According to PBEsol ΔSCF on r2SCAN+rVV10 geometries, an O atom (in C3NiO3; bonded to C; O-C 1.17 Å; one of 2 alike) of the adsorbed product of the step Ni(CO)4 → Ni(CO)3* + CO* on uncovered (111) face of rhodium (1.01 nm⁻² coverage) (remark: not checked against measurements; the product may have lower forms) has a ΔBE(O 1s) vs. O bonded to C in Ni(CO)4(g) (adsorbate-free surface work function Φ added) of -3.74 eV.
According to r2SCAN on HSE06 geometries, a beryllium atom occupying an aluminum lattice site next to a titanium atom occupying an aluminum lattice site in wurtzite AlN (P6_3mc) (charge +1, spin 1/2, about Cs symmetry, nucleus: Al with 4 N at 1.89 to 1.90 Å, 2.84 Å from the atom with the most spin) (remark: the isotropic part lacks core polarization) has an isotropic component of the aluminum-27 hyperfine interaction of 7.34 MHz and a ²⁷Al dipolar hyperfine coupling b (A_∥ = a_iso + 2b) of 0.39 MHz.
According to r2SCAN, an iridium atom occupying an aluminum lattice site in ordered Sc0.125Al0.875N (Cm) (atomically ordered alloy, substitution at the 2a Wyckoff site, 4 neighbouring N atoms, average site–N distance 1.91 Å) has a nearest-neighbour distance d_NN of Ir (neighbour: N), charge +3 of 1.89 Å, an off-center displacement of Ir (charge state +3) of 0.29 Å, a nearest-neighbour distance d_NN of Ir (neighbour: N), charge +2 of 1.90 Å, an off-center displacement of Ir (charge state +2) of 0.35 Å, a nearest-neighbour distance d_NN of Ir (neighbour: N), charge +1 of 1.99 Å and an off-center displacement of Ir (charge state +1) of 0.36 Å.
According to PBE0-D3(BJ)//ωB97X-D3(BJ), the gas-phase silylation reaction ZrF4 + SiHCl3 → Zr(SiCl3)F3 + HF (remark: not checked against measurements; an atom bridges the metal and another atom in the product) has an enthalpy of reaction at 298 K of 204.5 kJ/mol.
According to r2SCAN+rVV10, the reaction O-H* + SiCl4 → O-SiCl3* + HCl (first ligand exchange) on hydroxylated wz-ZnO(0001) at a bridging-OH density of 5.6 nm⁻² (simulation box cross-sectional area: 1.08 nm2) (remark: the polar slab has an unscreened field; the saddle covers only part of the step) has a TS bond length of the new H-Cl bond of 2.17 Å, a TS bond length of the new Si-O bond of 1.64 Å, a TS bond length of the scissile O-H bond of 0.98 Å and a TS bond length of the scissile Si-Cl bond of 2.77 Å.
According to rev-vdW-DF2, adsorbed SiH3SiH2 on the Si-terminated tetragonal-phase WSi2(112) slab with a preadsorbed CH3 coverage of 4.8 nm⁻² (slab area 1.24 × 10⁻¹⁴ cm² per cell) (remark: this method missed its lab check on clean surfaces; the layer rearranges into a higher form than its reference, and a lower one may exist) has a formation energy referenced to gas-phase SiH4 and H2 of 0.35 eV and an adsorption energy difference from the bare surface (positive if weaker) of 1.31 eV.
At the ωB97M-V/SMD//B3LYP-D4 level, the Si–N bond-breaking reaction between H3PO4 and Si(NHSiH3)(NH2)2-NH2 (silicon nitride in the cluster approximation) under aqueous conditions (extra explicit waters: 3, etchant: 1 M, mechanism: associative) (remark: this method missed its lab check) shows an INT2 (adduct) electronic energy relative to infinitely separated reactants of -103.9 kJ/mol and an electronic energy of the second saddle point (2 H transferred) relative to the separated-reactant asymptote of -96.2 kJ/mol.
According to HSE06-D3(BJ)//r2SCAN+rVV10 with a ωB97M-V cluster correction, the etch step (*C)3CH + HF(g) → (*C)3CF + H2(g) (HF replacing H) on diamond(111), with one H on each top C atom (0.88 nm² cell) (remark: not checked against measurements) has an adsorption energy ΔE_ads of the unreacted species (more negative = more strongly bound) of -0.09 eV, a ΔE (separated reactants → separated products) of 0.74 eV, an energy of the adsorbed products relative to the separated reactants of 0.68 eV and an energy required to desorb the volatile reaction product of 0.05 eV.
At the HSE06 level, Ru on Al's site in InAlP2 (P-4m2) shows a free-to-bound emission linewidth at 300 K (hole capture in charge state -1) of 0.29 eV.
At the PBEsol on HSE06 geometries level, N on O's site next to Sr on Hf's site in HfO2 (Pca21) (charge 0, spin 1/2, on the O site with 3 Hf at a mean 2.10 Å, about C1 symmetry, nucleus: Sr with 7 O at 2.34 to 2.92 Å and 1 N at 2.71 Å, part of the defect, 2.71 Å from the atom with the most spin) (remark: the electron may be partly the host's own; the isotropic part lacks core polarization) shows an isotropic ⁸⁷Sr hyperfine coupling constant of -0.07 MHz and a ⁸⁷Sr anisotropic hyperfine coupling b (A∥ = a + 2b) of -0.30 MHz.
At the r2SCAN+rVV10 level, non-crystalline MgAl2O4 (over 5 supercells of 105 atoms each) (remark: a learned potential made the glass) shows a density of 3.10 g/cm³.
According to PBEsol, lanthanum-doped ZrO2, antipolar orthorhombic phase (Pbca), 6.25% of cation sites doped, 1.56% of oxygen sites vacant as compensation (lattice-matched to the polar phase's (111) plane under +1% biaxial strain, own minimum-energy orientation, cation disorder from a single Zr30La2O63 SQS) (remark: not checked against measurements) has a shortest edge length of the pseudo-cubic unit cell of 5.076 Å, an intermediate axis length of the pseudocubic unit cell of 5.129 Å and a maximum pseudocubic lattice parameter of 5.294 Å.
According to HSE06 ΔSCF on r2SCAN geometries, a Ga atom (with a share of the trapped electrons; neighbours O at 1.89, 1.96, 1.97 and 2.17 Å; nearest metal Ga at 2.78 Å; 1.66 Å from the defect) at an O vacancy (charge 0; the missing O was bonded to 3 Ga; nearest metals Ga at 1.4 Å, Ga at 1.7 Å, Ga at 2.5 Å, Ga at 3.3 Å and Ga at 3.4 Å) in amorphous Ga2O3 (a-Ga2O3) (remark: not checked against measurements; a learned potential made the glass) has a Ga 2p BE shift vs. mean Ga BE of the defect-free film of -0.08 eV.
According to r2SCAN+rVV10, a surface Si atom (bonded to 4 Ni and Si, and to O of the adsorbate; 0.1 Å above the adsorbate-free surface's top heavy atom; one of 2 alike) beside intact adsorbed SO2 on pristine NiSi(010) in the Pnma setting with b as the smallest lattice parameter (0.89 nm⁻² coverage) (remark: the thin slab distorts; the surface is metastable, as it has a lower form) has a smallest bond length d(Si–Ni) of 2.27 Å, a longest Si-Ni bond distance of 2.43 Å, a Si–Si bond length of 2.49 Å and a silicon–oxygen bond distance to the adsorbate of 1.72 Å.
At the HSE06 level, a germanium monovacancy near the interface of Al2O3 with the (001) face of germanium (4-fold Ge-coordinated site in Ge, 3.3 Å away from interface 1, where the upper Ge(001) face meets Al2O3) (remark: one site in one model) shows a spin-only total magnetic moment of the supercell, charge state -3 of 1 μB, a shortest Ge···Ge separation across the vacancy, charge state -3 of 3.22 Å and a largest Hirshfeld atomic magnetic moment, on Ge, in charge state -3 of 0.17 μB.
At the r2SCAN+rVV10 level, vanadium on Zr's site in free-standing monolayer ZrNCl (β) shows a charge state with the lowest formation energy at midgap E_F of 1 e.